Crystal & Space group & Method & Cell volume per atom [Å³ per atom] \\
\hline
Sc3Hf2Zr3 & Immm & DFT (r2SCAN) & 23.3 \\
C10H17O2PS & C2 & r2SCAN+rVV10 & 9.0 \\
Rb5PSe4Cl2 & Amm2 & r2SCAN+rVV10 & 35.9 \\
Ca3Au4Zn2In2 & P-3m1 & DFT (r2SCAN) & 22.9 \\
Tl3U2VSe6 & C2/m & r2SCAN+rVV10 & 27.8 \\
Cs2Rb2BeSb2 & R-3m & r2SCAN+rVV10 & 46.9 \\
Li2AgPuCl8 & P-1 & r2SCAN+U & 25.4 \\
Mn2Zn11 & I-43m & DFT (r2SCAN) & 14.2 \\
Co4NiIr4 & I4/mmm & DFT (r2SCAN) & 12.4 \\
Mn3CoAs2 & P-4m2 & DFT (r2SCAN) & 14.9 \\
CsRb4I5 & Immm & r2SCAN+rVV10 & 50.3 \\
cubic antiperovskite Na3OI & - & DFT (r2SCAN) & 20.3 \\
ScAg2Zn2 & Cm & DFT (r2SCAN) & 16.7 \\
NaLi2LaAs2 & P-3m1 & DFT (r2SCAN) & 20.6 \\
Ag4PoSe & Amm2 & DFT (r2SCAN) & 23.4 \\
La4Bi3Se & P2/c & r2SCAN+rVV10 & 34.3 \\